Computed values

Crystal & Symmetry & System & experimental value & Theory & Result \\
\hline
stillwellite-type LBGO & P3_1, trigonal & - & - & r²SCAN & density 5.14 g/cm³; energy above competing phases 3 meV/atom; cohesive energy 6.27 eV/atom \\
triclinic K24Ag7BiF48 & P-1, triclinic & - & - & r²SCAN & density 3.49 g/cm³; energy above competing phases 2 meV/atom; cohesive energy 3.47 eV/atom \\
cubic Au2Bi & Fd-3m, cubic & - & density = 15.46 g/cm³ (maldonite, directly measured) & r2SCAN+rVV10 & density 15.77 g/cm³; energy above competing phases 14 meV/atom; cohesive energy 3.38 eV/atom; states at Fermi level 0.21 per eV per atom \\
tetragonal NdGaSb2 & I-42d, tetragonal & - & NdGaSb2 (tetragonal, I41/amd): density = 7.209 g/cm³ (single crystal, calculated from X-ray cell) & r2SCAN+rVV10 & density 7.16 g/cm³; energy above competing phases 44 meV/atom; states at Fermi level 0.22 per eV per atom \\
orthorhombic MgInBr3 & Pnma, orthorhombic & - & - & r2SCAN+rVV10 & density 4.47 g/cm³; energy above competing phases 4 meV/atom; cohesive energy 3.09 eV/atom \\
Hg5Te4Se & P3m1 & - & - & r2SCAN+rVV10 & density 7.87 g/cm³; energy above competing phases 21 meV/atom; cohesive energy 1.80 eV/atom; states at Fermi level 0.02 per eV per atom \\
CuCd2GaTe4 & Pmn21 & - & - & r2SCAN+rVV10 & density 5.89 g/cm³; energy above competing phases 23 meV/atom; cohesive energy 2.86 eV/atom \\
trigonal Ba2NiSn6 & P-3m1, trigonal & - & - & r²SCAN & density 6.60 g/cm³; energy above competing phases 40 meV/atom; cohesive energy 3.61 eV/atom; states at Fermi level 0.38 per eV per atom \\
orthorhombic Bi3AlS6 & Cmc2_1, orthorhombic & - & - & r2SCAN+rVV10 & density 5.77 g/cm³; energy above competing phases 36 meV/atom; cohesive energy 3.60 eV/atom \\
monoclinic Ni3Mo2O8(TeO3) & C2/m, monoclinic & - & - & r2SCAN+U & density 5.40 g/cm³; energy above competing phases -4 meV/atom \\
orthorhombic CaPt4Si2 & Pnma, orthorhombic & - & - & r²SCAN & density 12.61 g/cm³; energy above competing phases 142 meV/atom; cohesive energy 5.71 eV/atom; states at Fermi level 0.23 per eV per atom \\
FeSi-type chromium monogermanide & - & - & - & PBEsol & density 7.97 g/cm³; energy above competing phases 65 meV/atom; states at Fermi level 0.97 per eV per atom \\
TaFeIr2 & P4/mmm & - & - & r²SCAN & density 17.89 g/cm³; energy above competing phases 18 meV/atom; cohesive energy 7.24 eV/atom; states at Fermi level 0.38 per eV per atom \\
monoclinic thulium(III) carbodiimide (Tm2(CN2)3) & C2/m, monoclinic & - & - & r2SCAN+rVV10 & density 5.76 g/cm³; energy above competing phases -181 meV/atom \\
tetragonal Ti5Cu3 & P4/mmm, tetragonal & - & - & r²SCAN & density 5.95 g/cm³; energy above competing phases 23 meV/atom; cohesive energy 4.49 eV/atom; states at Fermi level 0.65 per eV per atom \\
C15 TaBe2 & - & - & density = 8.95 g/cm³ & r²SCAN & density 9.60 g/cm³; energy above competing phases 30 meV/atom; cohesive energy 5.38 eV/atom; states at Fermi level 0.41 per eV per atom \\
orthorhombic Cu16Cd7NiSn8S32 & Fmm2, orthorhombic & - & - & r2SCANh & density 4.75 g/cm³; energy above competing phases 1 meV/atom \\
tetragonal CuIn2AsS2 & I-4m2, tetragonal & - & - & r2SCAN+rVV10 & density 5.15 g/cm³; energy above competing phases 34 meV/atom; cohesive energy 3.61 eV/atom \\
monoclinic OsAsSe & P2_1/c, monoclinic & - & density = 10.77 g/cm³ (arsenopyrite type, 298 K, X-ray density) & r²SCAN & density 10.68 g/cm³; energy above competing phases 23 meV/atom; cohesive energy 4.78 eV/atom \\
CNGS (calcium niobium gallium silicate) & - & - & density = 4.15 g/cm³ (langasite type, single crystal, 298 K) & r2SCAN+rVV10 & density 4.17 g/cm³; energy above competing phases 20 meV/atom; cohesive energy 6.05 eV/atom \\
tetragonal KWN2 & I-42d, tetragonal & - & - & r2SCAN+rVV10 & density 5.79 g/cm³; energy above competing phases 90 meV/atom; cohesive energy 5.28 eV/atom; states at Fermi level 0.45 per eV per atom \\
calcite-type magnesium carbonate & - & - & density = 3 g/cm³ (magnesite), cohesive energy = 2707.7 kJ/mol (298.15 K, atomisation enthalpy at 298 K) & r2SCAN+rVV10 & density 3.05 g/cm³; energy above competing phases -178 meV/atom; cohesive energy 5.87 eV/atom \\
L-Mg2NF & - & - & density = 3.07 g/cm³ (tetragonal, X-ray density, powder X-ray diffraction) & r²SCAN & density 3.11 g/cm³; energy above competing phases 5 meV/atom; cohesive energy 4.30 eV/atom \\
tetragonal LaAuSb2 & P4/nmm, tetragonal & - & - & r2SCAN+rVV10 & density 9.23 g/cm³; energy above competing phases 30 meV/atom; cohesive energy 4.28 eV/atom; states at Fermi level 0.24 per eV per atom \\
hexagonal Zr2InN & P6_3/mmc, hexagonal & - & density = 7.53 g/cm³ (theoretical density from lattice parameters) & r²SCAN & density 7.40 g/cm³; cohesive energy 5.87 eV/atom; states at Fermi level 0.404 per eV per atom \\
tetragonal HfTa2N & P4/nmm, tetragonal & - & - & PBEsol & density 15.53 g/cm³; energy above competing phases 47 meV/atom; states at Fermi level 0.59 per eV per atom \\
tetragonal YNiBC & P4/nmm, tetragonal & - & - & r²SCAN & density 5.88 g/cm³; energy above competing phases -23 meV/atom; cohesive energy 6.24 eV/atom; states at Fermi level 0.16 per eV per atom \\
Er2TeSe2 & Immm & - & - & r2SCAN+rVV10 & density 6.74 g/cm³; energy above competing phases 17 meV/atom \\
triclinic Ba3Ge2B6O16 & P-1, triclinic & - & - & r²SCAN & density 4.54 g/cm³; energy above competing phases -14 meV/atom; cohesive energy 6.26 eV/atom \\
tetragonal HfVAs & I4/mmm, tetragonal & - & - & r²SCAN & density 10.33 g/cm³; energy above competing phases 11 meV/atom; cohesive energy 5.53 eV/atom; states at Fermi level 0.48 per eV per atom \\
Si63C & P-43m & no spin & - & r²SCAN & density 2.34 g/cm³; cohesive energy 4.69 eV/atom \\
tetragonal YRh4Ge6 & I-42m, tetragonal & - & - & LDA & density 8.40 g/cm³; energy above competing phases 30 meV/atom; states at Fermi level 0.35 per eV per atom \\